crystal; case; theory; remark; result
ZB InAs; substitutional vanadium impurity at the In site, neutral, 2 unpaired electrons, 1e20 defects/cm³; r2SCAN + T-matrix and Boltzmann transport; "this method missed its lab check; leaves out scattering by the defect's spin or reorientation; the host's gap nearly or wholly closes in this functional"; "kL (T = 300 K, boundary scattering length 20 nm) 2.91 W/(m·K); kL (T = 300 K, boundary scattering length 100 nm) 6.07 W/(m·K); kL (T = 300 K, boundary scattering length 1000 nm) 12.0 W/(m·K)"
bare Mo(110); band of the symmetric Mo-Si stretch of SiH bonded to three Mo (one mode per cell) at the reacting site after the step SiH4 → SiH3* + H*, 1.1 nm² cell; DFT-PBEsol; "such values missed their lab check in r2SCAN+rVV10; the product may have lower forms"; harm. freq. 368 1/cm
product complex (PC) for the ligand exchange IrCl3(g) + SiH(CH3)3(g) → IrHCl2(g) + SiCl(CH3)3(g); triplet; r2SCAN-D4//ωB97X-D3(BJ); "not checked against measurements; strong spin-orbit coupling is left out"; enthalpy minus the summed enthalpies of the isolated reactants, all at 298 K -157.7 kJ mol⁻¹
amorphous GaZnO_x (Ga/Zn = 5/1); "O atom (of a hydroxyl; neighbours Ga at 1.82 Å (which has 4 O), Ga at 1.97 Å (6 O); H at 0.979 Å; 0.98 Å from the defect) at interstitial H (charge +1; as a hydroxyl; nearest metals Ga at 2.3 Å, Ga at 2.4 Å, Ga at 2.5 Å, Ga at 2.5 Å and Ga at 3.1 Å)"; r2SCAN with half a core hole; "such values missed their lab check; a learned potential made the glass"; "O K-edge onset energy relative to that of the same atom in the defect-free cell 2.00 eV; O K-edge absorption centroid shift relative to the same atom without the defect 1.33 eV"